First-principles data

Crystal; Theory; Result
Σ11(113) boundary in Cu with one C interstitial (site 1) per 3-fold supercell; PET-MAD (a learned potential); "segregation energy normalized by the number of defects -0.685 eV; grain-boundary energy γGB -0.00231 J/m²; excess volume 0.216 angstrom"
second variant of the (112̄3) grain boundary in ruthenium with its loosely packed atom missing; r²SCAN (VASP, on a learned potential's structure, cutoff ev: 450, mesh ang: 32, semicore: True); "segregation energy normalized by the number of defects -0.461 eV; grain-boundary energy γGB 3.45 J/m²"
Σ5(210) Co GB co-doped with C (interstitial position 1) and P (compact substitutional position) in a cell 2 times the base size; LDA (VASP); "segregation energy normalized by the number of defects -0.314 eV; grain-boundary energy γGB 1.21 J/m²"
a Σ5(210) grain boundary in Mo with its roomy atom taken out; PET-MAD (a learned potential); "segregation energy normalized by the number of defects -2.64 eV; grain-boundary energy γGB 1.95 J/m²; excess volume 0.196 angstrom"
a Σ7 twist (111) grain boundary in Cu with its roomy atom taken out, in a 2-fold cell; PET-MAD (a learned potential); "segregation energy normalized by the number of defects -0.471 eV; grain-boundary energy γGB 0.505 J/m²; excess volume 0.200 angstrom"
a Σ9(114) grain boundary in Mo with S in hole 1 and C in hole 3 and S for its tight atom; r2SCAN meta-GGA; "segregation energy normalized by the number of defects -2.16 eV; excess volume 1.57 angstrom; grain boundary specific resistivity 1.704 fΩ m²"
Co Σ13(510) GB (structure 2) with two vacancies (one at the loose site, one at the tight site); PET-MAD (a learned potential); "segregation energy normalized by the number of defects -1.10 eV; grain-boundary energy γGB 2.36 J/m²; excess volume 0.491 angstrom"
a Σ11(113) grain boundary in Ir with H in hole 1 and H in hole 2 and P for its tight atom; r²SCAN (VASP, on a learned potential's structure, coarse mesh); "segregation energy normalized by the number of defects -0.599 eV; grain-boundary energy γGB -1.71 J/m²"
Ir Σ11(113) with Cl_i at GB site 1; PET-MAD (a learned potential); "segregation energy normalized by the number of defects -1.59 eV; excess volume 1.33 angstrom"
Σ5(310) grain boundary in Mo with O at interstitial site 3, substitutional C at the loose site and substitutional O at the tight site; PET-MAD (a learned potential); "segregation energy normalized by the number of defects -2.12 eV; grain-boundary energy γGB -4.83 J/m²; excess volume 1.63 angstrom"
Σ3(111) cobalt grain boundary modeled in a 9-fold supercell with an interstitial boron impurity at site 1; r²SCAN (VASP, mesh ang: 24); "segregation energy normalized by the number of defects -0.166 eV; grain-boundary energy γGB 0.121 J/m²"
Σ13(320) grain boundary in Cu with S in hole 1 and O for its roomy atom, in a 2-fold cell; PET-MAD (a learned potential); "segregation energy normalized by the number of defects -0.5 eV; excess volume 0.883 angstrom"
Σ17(410) cobalt grain boundary with fluorine atoms occupying interstices 1 and 3; PET-OMATPES (a learned potential); "segregation energy normalized by the number of defects -2.50 eV; grain-boundary energy γGB -1.72 J/m²; excess volume 1.03 angstrom"
a Σ5(310) grain boundary in W with P in hole 1; PET-MAD (a learned potential); "segregation energy normalized by the number of defects -3.14 eV; excess volume 0.751 angstrom"
Mo Σ17(334) boundary (S in interstitial void no. 3); r2SCAN meta-GGA; "segregation energy normalized by the number of defects -2.66 eV; grain-boundary energy γGB 0.57 J/m²; excess volume 0.523 angstrom; grain boundary specific resistivity 0.8315 fΩ m²"
a Σ7(123) grain boundary in W with O for its roomy atom; LDA (VASP, on a learned potential's structure); segregation energy normalized by the number of defects -3.47 eV
a Σ13(510) grain boundary in Cu with S in hole 1 and C in hole 2 and its roomy atom taken out and its tight atom taken out; PET-MAD (a learned potential); "segregation energy normalized by the number of defects -0.641 eV; excess volume 1.25 angstrom"
a Σ3 twist (110) grain boundary in Cu with S for its roomy atom; LDA (VASP, on a learned potential's structure); "segregation energy normalized by the number of defects -0.432 eV; grain-boundary energy γGB 0.614 J/m²"
a Σ19(331) grain boundary in Rh with Si for its tight atom; PET-MAD (a learned potential); "segregation energy normalized by the number of defects -0.269 eV; excess volume 0.903 angstrom"
Σ3(111) molybdenum grain boundary modeled in a 2-fold supercell with an interstitial carbon impurity at site 1; PET-MAD (a learned potential); "segregation energy normalized by the number of defects -1.62 eV; grain-boundary energy γGB 1.05 J/m²; excess volume 0.297 angstrom"
Σ11(113) boundary in Ir with one S interstitial (site 1) per 2-fold supercell; PET-MAD (a learned potential); "segregation energy normalized by the number of defects -0.463 eV; grain-boundary energy γGB 0.15 J/m²; excess volume 1.03 angstrom"
Σ19(331) grain boundary in Cu with B in hole 1 and H in hole 2; r2SCAN meta-GGA; "segregation energy normalized by the number of defects -0.622 eV; grain-boundary energy γGB -0.516 J/m²; excess volume 0.635 angstrom; grain boundary specific resistivity 0.561 fΩ m²"
a Σ11(113) grain boundary in Cu with Si for its roomy atom, in a 2-fold cell; PET-MAD (a learned potential); "segregation energy normalized by the number of defects -0.0137 eV; grain-boundary energy γGB 0.337 J/m²; excess volume 0.704 angstrom"
Σ17(410) grain boundary in Ir, second form, with Cl in hole 1 and S for its roomy atom; PET-MAD (a learned potential); "segregation energy normalized by the number of defects -2.75 eV; excess volume 1.56 angstrom"